Simulation summary

Formula & Space group & System & Theory & Remark & Result \\
\hline
InAl$_5$As$_5$Sb & Cm, monoclinic & on the lattice of InAl5P5Sb & AM05 & doubtful & CBM effective mass 0.30 m0 \\
Li$_2$CaAg$_2$As$_2$ & R-3m, rhombohedral & - & hybrid DFT (HSE06) & doubtful: it includes the strain energy of another functional's geometry & heat of formation -0.7 eV per atom \\
MgCdZn2O4 & P3m1 & - & HSE06@PBE & - & computed band-gap energy 2.0 eV \\
distorted-rutile niobium dioxide & I4$_1$/a, tetragonal & +3.6% shear strain between [001] and [110] & DFT (r2SCAN) & - & E$_{strain}$ 4.364 meV per atom; tangential stress 3.308 GPa \\